Calculated properties

r2SCAN+rVV10 predicts that cesium sodium arsenide (CsNa2As) (Pmmn) has a K0 of 15 GPa.